Simulation summary

## amorphous InGaZnO4, Ga atom (with a share of the trapped electrons; neighbours O at 1.93, 1.94 and 2.00 Å; nearest metal In at 2.63 Å; 1.86 Å from the defect) at an O vacancy (charge 0; the missing O was bonded to 1 In and 2 Ga; nearest metals Ga at 1.9 Å, In at 2.2 Å, Ga at 3.0 Å, In at 3.0 Å and Zn at 3.5 Å)
HSE06 on r2SCAN geometries results
remark: such values missed their lab check; a learned potential made the glass; includes a lasting rearrangement of the glass; the sign means little, as η is near 1
quadrupole coupling C_Q of ⁷¹Ga: 19.6 MHz
field-gradient asymmetry η: 0.89